First-principles data

LC-ωPBE gives Tl2BiP2S7 [C2/c] (on the r2SCAN+rVV10 structure) a calculated band gap of 7.28 eV.